Calculated properties

A C atom (in a molecule with no bond to the surface; bonded to 3 H and C; one of 3 alike) of intact adsorbed tBuCOOH on amorphous SiO2 with 4.1 OH per nm² (coverage 0.69 per nm²) was studied in PBEsol ΔSCF on r²SCAN+rVV10 geometries (remark: not checked against measurements; one small patch, and a learned potential made the glass; the surface is metastable, as it has a lower form), where its core-level C 1s binding-energy shift (relative to C bonded to 3 H and C in gaseous tBuCOOH) equals -0.63 eV.